First-principles data

amorphous HfO₂ with 6.7 OH/nm², inhibitor layer of ethanol (bound by EtOH + OH* → C2H5O* + H2O), in-plane cell area 1.19 nm² by optB88-vdW//r2SCAN+rVV10 (remark: r2SCAN+rVV10 missed its lab check on layers' densities and losses; one patch of a glass that a learned potential made) → reaction energy per added molecule (from 0 to 0.8 per nm²) -0.19 eV, reaction energy per added molecule (from 0.8 to 1.7 per nm²) -0.30 eV, reaction energy per added molecule (from 1.7 to 2.5 per nm²) -0.20 eV, reaction energy per added molecule (from 2.5 to 3.3 per nm²) -0.20 eV, reaction energy per added molecule (from 3.3 to 4.2 per nm²) -0.16 eV, reaction energy per added molecule (from 4.2 to 5 per nm²) -0.18 eV
reaction Ta((CH3)3CN)* → TaN* + CH3C(CH3)CH3* on N-terminated ε-TaN(10-11) by optB88-vdW//rev-vdW-DF2 (remark: this method puts whole depositions too far uphill) → reaction energy (each species adsorbed separately) -0.74 eV
t-Hf₀.₅Zr₀.₅O₂ (space group P42/nmc) co-doped with 6.25% Y and 6.25% Ga on cation sites plus 3.12% compensating V_O per O site, relaxed lattice parameters and positions (zero stress), one Hf₁₄Zr₁₄Y₂Ga₂O₆₂ SQS, no configurational averaging by DFT-PBEsol (remark: the same calculation in r2SCAN+rVV10 missed its lab check) → energy relative to the polar Pca21 phase -22.8 meV per formula unit
aqueous conversion of [Ta(C7H3NO4)(OH)3(H2O)] (pentagonal bipyramidal, singlet, ligand bound by 2 carboxyl O and 1 ring N) to [Ta(C7H3NO4)(OH)3] (octahedral, singlet, ligand bound by 2 carboxyl O and 1 ring N), balanced by liquid water; ligand, in any protonation state: dipicolinate by ωB97M-V/SMD//B3LYP-D4 with no outer waters (remark: not checked against measurements) → standard Gibbs energy change at 25 °C 23.1 kJ/mol
the gas-phase reaction As(NMe2)3 + H2O → As(NMe2)2(OH) + HNMe2 by PBE0-D3(BJ) (remark: not checked against measurements) → reaction enthalpy at 298 K -15.2 kJ/mol, reaction entropy at 298 K and 1 bar 31 J/(mol K)
bixbyite In2O3 in Ia-3, N on O's site next to a vacancy of In, charge +4, C1 symmetry, local vibrational mode: the 6th highest of 6 found about its light atoms, mostly of atoms other than the defect's N by DFT-r2SCAN (remark: its lab check passed, but had no case like this; further local modes may be missing) → harmonic wavenumber 712 cm-1, harmonic wavenumber (¹⁵N in place of ¹⁴N at the defect's N) 710 cm-1
gaseous NiCl2(OH2), name: aquadichloronickel by ωB97M-V//ωB97X-D3(BJ) (remark: spin-contaminated) → change in the cation's energy on relaxing from the neutral's geometry -0.48 eV
amorphous HfO2 on amorphous InGa3Zn2O8, Zn atom (bonded to 4 O at 1.93 to 2.07 Å; 6.7 Å into the amorphous InGa3Zn2O8 from the interface) in a stack by r2SCAN ΔSCF on HSE06 geometries (remark: atoms' shifts narrowly missed their lab check; one small model of the interface) → core-level Zn 2p binding-energy shift (relative to the mean line inside the amorphous InGa3Zn2O8) 0.03 eV
the gas-phase oxidative addition Mo(CH2CHCH2)Cp(CO) + HCl → MoH(CH2CHCH2)CpCl(CO) by transition-state theory with Eckart tunneling on ωB97M-V//ωB97X-D3(BJ) (remark: this method missed its lab check on rates; part of the path wasn't followed, so the barrier may be higher; overstated, as the saddle lies below the reactants; may be far slower at low pressure) → log10 of the rate constant in cm³ molecule⁻¹ s⁻¹ (100 °C, high-pressure limit) -9.4, log10 of the rate constant in cm³ molecule⁻¹ s⁻¹ (200 °C, high-pressure limit) -9.5, log10 of the rate constant in cm³ molecule⁻¹ s⁻¹ (300 °C, high-pressure limit) -9.7, log10 of the rate constant in cm³ molecule⁻¹ s⁻¹ (400 °C, high-pressure limit) -10.1
Ir(111), with a quarter layer of O in fcc hollows (2×2), C atom (bonded to 3 H and N; C-N 1.35 Å; one of 2 alike) of intact adsorbed ZrCp(NMe2)3, coverage 0.98 per nm² by RPBE ΔSCF on r2SCAN+rVV10 geometries (remark: its lab check passed, but had no case like this) → core-level C 1s binding energy (from the Fermi level, calibrated to one measured line) 284.70 eV
an adlayer of chd on Rh(211), 1.07 nm² cell, chd: 1,3-cyclohexadiene by RPBE//rev-vdW-DF2 (remark: not checked against measurements) → mean adsorption energy per adsorbate (negative if bound) (0.9 per nm²) -1.52 eV, mean adsorption energy per adsorbate (negative if bound) (1.9 per nm²) -1.42 eV, mean adsorption energy per adsorbate (negative if bound) (2.8 per nm²) -0.39 eV, mean adsorption energy per adsorbate (negative if bound) (3.7 per nm²) 0.37 eV
(Y, F)-codoped Pbcn HfO₂ with 6.25% of the cations replaced by Y and 3.12% of the anions by F, relaxed lattice parameters and positions (zero stress), one Hf₃₀Y₂O₆₂F₂ SQS, no configurational averaging by HSE06 on r2SCAN+rVV10 geometries (remark: not checked against measurements) → computed band gap (counting any defect levels) 6.50 eV
polar o-Hf₀.₅Zr₀.₅O₂ with 6.25% of the cations replaced by Ce, epitaxially strained to the (111) plane of the polar phase at +2% biaxial strain, in its own lowest-energy orientation, single Hf₁₅Zr₁₅Ce₂O₆₄ SQS by DFT-r2SCAN (remark: not checked against measurements) → energy relative to the polar Pca21 film 0.0 meV per formula unit
AlN in the NaCl (B1) structure containing 4.17% zinc and 4.17% zirconium on the metal sites, relaxed lattice parameters and positions (zero stress), one Al₄₄Zn₂Zr₂N₄₈ SQS, no configurational averaging by HSE06 on r2SCAN+rVV10 geometries (remark: the same calculation in r2SCAN+rVV10 missed its lab check) → energy relative to the wurtzite phase 305.3 meV per formula unit
cubic BAs in F-43m, O on As's site, charge -1, 2 unpaired electrons, O relaxed off the site, no free-carrier scattering by r2SCAN + T-matrix and Boltzmann transport (remark: this method missed its lab check on dopants that give free carriers; leaves out scattering by the defect's spin or reorientation) → lattice thermal conductivity at 300 K (1e17 defects/cm³) 1410 W/(m K), lattice thermal conductivity at 300 K (1e18 defects/cm³) 1120 W/(m K), lattice thermal conductivity at 300 K (1e19 defects/cm³) 428 W/(m K), lattice thermal conductivity at 300 K (1e20 defects/cm³) 113 W/(m K), lattice thermal conductivity at 300 K (1e21 defects/cm³) 37.9 W/(m K)
Si in Fd3̄m, ordered alloy with B on 1 of 16 Si sites, electrically neutral F4̄3m cell of Si₁₅B, shear loading along [112̄] on (111), fully relaxed apart from the imposed shear by RPBE → true shear stress (at 21% shear strain) 7.55 GPa, true shear stress (at 24.5% shear strain) 7.80 GPa, true shear stress (at 28% shear strain) 7.89 GPa, true shear stress (at 31.5% shear strain) 7.98 GPa, true shear stress (at 35% shear strain) 7.83 GPa, true shear stress (at 38.5% shear strain) 7.58 GPa
clean Si(001)-2×1 with a single Ge atom immediately beneath the site, reaction SiH3CH3(g) → SiH2CH3* + H* (dissociative adsorption) at the two atoms of one dimer (bare Si and bare Si), in-plane supercell area 2.36 nm² by HSE06-D3(BJ)//r2SCAN+rVV10 (remark: r2SCAN+rVV10 missed its lab check on barriers) → activation barrier (from the adsorbed state) 0.39 eV, transition-state energy (relative to the separated reactants) -0.36 eV, reverse barrier 2.07 eV, overall barrier (largest rise from any state to a later one) 0.39 eV
isolated neutral Zn–Pb atom pair, lowest-lying state found, measured from the free-atom dissociation limit by scalar-relativistic LDA (remark: not checked against measurements; lacks spin-orbit coupling, which matters here) → interaction energy (1.1 Å apart) 128.8 eV, interaction energy (1.2 Å apart) 81.19 eV, interaction energy (1.3 Å apart) 51.45 eV, interaction energy (1.4 Å apart) 32.70 eV, interaction energy (1.5 Å apart) 20.71 eV, interaction energy (1.6 Å apart) 12.96 eV
intermediate of the gas-phase ligand exchange Ru(C2H5)Cp(CO)2 + AlH3 → RuH(C2H5)(CO)2 + AlH2Cp, singlet spin state, old bonds retained alongside the new by PW6B95-D3(BJ)//ωB97X-D3(BJ) (remark: not checked against measurements) → enthalpy at 298 K relative to the separated reactants -70.6 kJ/mol
isolated neutral Mg–Sc atom pair, lowest-lying state found, measured from the free-atom dissociation limit by scalar-relativistic r2SCAN (remark: not checked against measurements) → interaction energy (1.6 Å apart) 7.892 eV, interaction energy (1.8 Å apart) 4.298 eV, interaction energy (2 Å apart) 2.209 eV, interaction energy (2.2 Å apart) 0.967 eV, interaction energy (2.4 Å apart) 0.249 eV, interaction energy (2.6 Å apart) -0.116 eV
first intermediate in the aqueous cleavage of the Si-O bond of SiF3-OSi(OH)2F (a cluster model of SiO2) by acid hydrolysis with H3O⁺, 3 further explicit waters, etchant at 1 mol/L, associative path; at this point: adduct by B3LYP-D4/C-PCM → Si-O distance (bond to the leaving group) 1.635 Å
gaseous Ir(EtCp)2, name: bis(ethylcyclopentadienyl)iridium by ωB97M-V without VV10//ωB97X-D3(BJ) → dipole moment 0.50 D
one Mg atom on free-standing pristine graphene, at the transition state for passing through by r2SCAN+rVV10 → distance from the sheet's mid-plane 0.89 Å, Bader charge of Mg 1.66 e, Hirshfeld moment of Mg 0.00 μB, net spin moment 0 μB, shortest Mg-C distance 1.97 Å, deformation energy of the sheet 13.33 eV
AlN(101̄0) + 8.6 H/nm² (adsorbed on the bare surface), removal of one surface atom as NH3(g), 0.93 nm² slab cell by rev-vdW-DF2//r2SCAN+rVV10 (remark: not checked against measurements; an upper bound) → removal energy (at the easiest site found, with any ligands taken from the surface) 5.74 eV
Pca2₁ Hf₀.₅Zr₀.₅O₂ with 6.25% Y on cation sites, compensated by vacancies on 1.56% of O sites, (001) film with ε_xx = ε_yy = +3% in the film plane, one Hf₁₅Zr₁₅Y₂O₆₃ SQS supercell, homogeneous reversal via space group Pbcm, O atoms traversing the cation planes by r2SCAN+rVV10 → volume per cation site (at the transition state) 34.06 Å³, computed band gap (at the transition state) 3.40 eV
α-Ti in P6₃/mmc, vacancy-mediated copper diffusion on the titanium sublattice, path: the lowest for long-range travel within one plane by RPBE (remark: a rival form or path lies close; the same calculation in PBEsol missed its lab check) → migration volume (positive if pressure raises the barrier) 2.6 Å³, slope of the migration barrier with tensile biaxial strain in the (001) plane -56 meV/%, slope of the migration barrier with tensile strain under uniaxial stress along [100] (minimum over orientations) -41 meV/%, slope of the migration barrier with tensile strain under uniaxial stress along [100] (maximum over orientations) 31 meV/%
Ru(0001) (clean surface), reaction [C5H14NSi]* + Hf(OtBu)4 → OtBu* + [C5H14NSi]Hf(OtBu)3* (Hf(OtBu)4 = tetrakis(tert-butoxo)hafnium) at a full inhibitor layer of (dimethylamino)trimethylsilane (bound by SiMe3(NMe2) → SiC5H14N* + ½ H2; 1.9 per nm²), less one molecule per cell,, surface cell area 1.57 nm², p = 10 Pa by transition-state theory on optB88-vdW//r2SCAN+rVV10 (remark: not checked against measurements; from a constrained structure, not a true saddle; the final products' energy is unknown; with estimated vibrations) → log10 of the net rate per site in s⁻¹, ignoring competing reactions (150 °C) -21.6, log10 of the net rate per site in s⁻¹, ignoring competing reactions (250 °C) -18.3, log10 of the net rate per site in s⁻¹, ignoring competing reactions (350 °C) -16.2
amorphous SiO₂ with 4.1 OH/nm², reaction O-H* + MoO2Cl2 → O-MoO2Cl* + HCl at a full inhibitor layer of butyl(dimethylamino)dimethylsilane (bound by SiMe2(nBu)(NMe2) + H* → SiC6H15* + C2H7N; 2.1 per nm²), in-plane cell area 1.45 nm² by HSE06-D3(BJ)//r2SCAN+rVV10 (remark: not checked against measurements; one patch of a glass that a learned potential made; the slab has a lower form) → transition-state energy (relative to the separated reactants) 0.37 eV, activation barrier (from the adsorbed state) 1.05 eV, reaction energy (from the separated reactants to the adsorbed products) 0.03 eV, reaction energy (from the separated reactants to the separated products) -0.08 eV
a 6-atom Sb cluster on graphene, unreacted with the surface by r2SCAN+rVV10 (remark: this method missed its lab check; the flat form isn't level) → energy of the heaped or upright form less the flat-lying form -1.95 eV
reaction MoO(acac)2(OH)* + H* → MoO(acac)2* + H2O* on Mo(110), acac: acetylacetonate by harmonic transition-state theory on optB88-vdW//rev-vdW-DF2 (remark: the same calculation in rev-vdW-DF2 missed its lab check on barriers; only an estimate, as no saddle converged) → log10 of the forward rate constant in s⁻¹ (200 °C, per site at unit coverages) -0.1, log10 of the forward rate constant in s⁻¹ (300 °C, per site at unit coverages) 2.3, log10 of the forward rate constant in s⁻¹ (400 °C, per site at unit coverages) 4.0, log10 of the backward rate constant in s⁻¹ (300 °C, per site at unit coverages) 8.2
ZnGaInO₄ in P2/m, gallium-nitrogen pair (Ga_Zn–N_O), ordered cation sublattice, most stable configuration taken separately for each charge state by DFT-HSE06 (remark: its two charges lie on unlike sites or axes; not checked against measurements) → transition level above valence band (+1/0) 1.43 eV, pressure coefficient of the transition level's height above the valence band (+1/0) -23 meV/GPa, pressure coefficient of the transition level's depth below the conduction band (+1/0) 47 meV/GPa
CaMgSi₂O₆ with an amorphous structure, reaction Si-O + H2O → Si-OH + H-O of one molecule with one Si-O bond, attack at Si with 4 O nearest neighbors, breaking a typical 1.68 Å bond to O, which has 2 Si and 1 Ca neighbors and bond angles of 89° and 124° with that bond by rev-vdW-DF2 on r2SCAN+rVV10 geometries (remark: barely checked against measurements; a learned potential made the glass; other bonds change too; probably about 0.2 eV too low, to judge by coupled cluster on molecules; the search is unsure in glasses with a metal; includes a lasting rearrangement of the glass) → transition-state energy (relative to the free gas and the empty glass) 1.31 eV